Computed values

* α-cristobalite SiO2 (P41212), Fe substituting for Si, 6.25% Fe: SCAN+rVV10 cell spin magnetic moment 4 μB, maximum atom-resolved spin moment 3.235 μB
* HfRh3B (Pm-3m, #221), neutral V_Hf, 35-atom host supercell: GGA-PBEsol (remark: doubtful: the moment doesn't fit the electron count, so bands are partly filled on this k-mesh) cell spin magnetic moment 0.849 μB, maximum atom-resolved spin moment 0.042 μB